Simulation summary

InSnICl2 [P1] | r2SCAN+rVV10 | calculated least direct gap with spin-orbit coupling: 2.22 eV
ThTl₂Te₃ [C2/m] | r2SCAN+rVV10 | calculated least direct gap with spin-orbit coupling: 1.74 eV
AgTlNa₂Cl₆ [R3] | r2SCAN+rVV10 | calculated least direct gap with spin-orbit coupling: 1.13 eV
PbIBr [P3m1] | r2SCAN+rVV10 | calculated least direct gap with spin-orbit coupling: 2.01 eV
MoBiAgO₅ [C2/c] | r2SCAN meta-GGA | calculated least direct gap with spin-orbit coupling: 0.87 eV
Sc₂BiK₃Se₆ [C2/m] | r2SCAN+rVV10 | calculated least direct gap with spin-orbit coupling: 2.18 eV
Tl₂Rb₃Cl₃F₂ [I4/mmm] | r2SCAN+rVV10 | calculated least direct gap with spin-orbit coupling: 4.21 eV
LiGaTeS [Cc] | r2SCAN meta-GGA | calculated least direct gap with spin-orbit coupling: 2.51 eV